Computed values

At the PBE0-D3(BJ) on r2SCAN+rVV10 geometries level, the reaction Hf-O + HBr → Hf-Br + H-O of one molecule with one Hf-O bond in a-HfO2 (at one 2.17 Å bond picked for a low transition state, with the attacked Hf bonded to 7 O, and the leaving O to 4 Hf at angles of 101°, 106° and 130° to the bond) (remark: a learned potential made the glass; the molecule splits at another bond first; the attacked bond doesn't fully break) shows a theoretical gap of the cell at Γ (in the product) of 5.11 eV.
According to PBE0-D3(BJ) on r2SCAN+rVV10 geometries, the reaction In-O + H2O → In-OH + H-O of one molecule with one In-O bond in a-InGaZnO4 (at one 2.09 Å bond picked as typical, with the attacked In bonded to 5 O, and the leaving O to 1 Ga, 1 Zn and 1 In at angles of 102° and 137° to the bond) (remark: a learned potential made the glass; the attacked bond doesn't fully break; the search may have missed a lower form) has a theoretical gap of the cell at Γ (in the product) of 3.40 eV.
According to r2SCAN+rVV10, the reaction Si-CH3 + NH3 → Si-NH2 + CH4 of one molecule with one Si-CH3 bond in Si30C10O55H30 supercell representing OSG (SiCOH) with 1 terminal methyl per 3 Si (at one 1.83 Å bond picked as typical, with the attacked Si bonded to 3 O and 1 C, and the leaving C to 3 H and 1 Si at angles of 110°, 111° and 111° to the bond) (remark: the glass is a bond-switching model) has a theoretical gap of the cell at Γ (before the molecule comes) of 6.20 eV, a theoretical gap of the cell at Γ (with the molecule beside it, before it reacts) of 4.95 eV, a theoretical gap of the cell at Γ (at the transition state) of 4.95 eV and a theoretical gap of the cell at Γ (in the product) of 5.11 eV.
According to PBE0-D3(BJ) on r2SCAN+rVV10 geometries, the reaction Ta-O + H2O → Ta-OH + H-O of one molecule with one Ta-O bond in a-Ta2O5 (at one 1.85 Å bond picked for a low transition state, with the attacked Ta bonded to 5 O, and the leaving O to 2 Ta at an angle of 134° to the bond) (remark: a learned potential made the glass) has a theoretical gap of the cell at Γ (before the molecule comes) of 5.48 eV and a theoretical gap of the cell at Γ (with the molecule beside it, before it reacts) of 5.47 eV.
According to r2SCAN+rVV10, the reaction Si-O + H2O → Si-OH + H-O of one molecule with one Si-O bond in a-CaMgSi2O6 (at one 1.91 Å bond picked for a low product, with the attacked Si bonded to 5 O, and the leaving O to 2 Si and 1 Mg at angles of 93° and 138° to the bond) (remark: a learned potential made the glass; the highest of 2 saddles) has a theoretical gap of the cell at Γ (at the transition state) of 4.57 eV.
According to PBE0-D3(BJ) on r2SCAN+rVV10 geometries, the reaction Si-CH3 + HBr → Si-Br + CH4 of one molecule with one Si-CH3 bond in a-SiCN:H with 39 at.% H (modeled as Si36N22C28H54) (at one 1.86 Å bond picked as typical, with the attacked Si bonded to 2 N and 2 C, and the leaving C to 3 H and 1 Si at angles of 110°, 110° and 113° to the bond) (remark: the glass is a bond-switching model; the highest of 2 saddles) has a theoretical gap of the cell at Γ (at the transition state) of 5.58 eV.
According to PBE0-D3(BJ) on r2SCAN+rVV10 geometries, the reaction Si-Si + H2 → Si-H + H-Si of one molecule with one Si-Si bond in amorphous hydrogenated silicon carbide (a-SiC:H) containing 42 at.% hydrogen (Si40C44H60 model) (at one 2.4 Å bond picked as typical, with the attacked Si bonded to 3 C and 1 Si, and the leaving Si to 1 H, 1 C and 2 Si at angles of 106°, 107° and 115° to the bond) (remark: the glass is a bond-switching model; the highest of 2 saddles; a higher saddle may lie on the way) has a theoretical gap of the cell at Γ (at the transition state) of 3.81 eV.
At the PBE0-D3(BJ) on r2SCAN+rVV10 geometries level, the reaction Si-OH + HF → Si-F + H2O of one molecule with one Si-OH bond in SiO2 (amorphous, Si:OH = 6:1, model formula Si36O75H6) (at one 1.62 Å bond picked for a low transition state, with the attacked Si bonded to 4 O, and the leaving O to 1 H and 1 Si at an angle of 122° to the bond) (remark: the glass is a bond-switching model; the highest of 2 saddles) shows a theoretical gap of the cell at Γ (at the transition state) of 8.24 eV.